Simulation summary

* MgV2S2O4 (C2/m, no. 12): PBEsol hole mass (harmonic mean over directions) 2.272 m_e, shear modulus (Hill average) 26.27 GPa, Young's modulus (Hill average) 67.16 GPa, highest zone-centre vibration of the computed cell 863.4 cm⁻¹, energy of mixing from MgV2O6 and MgV2S6 in the C2/m structure 20.78 meV/atom, Poisson's ratio (Hill average) 0.278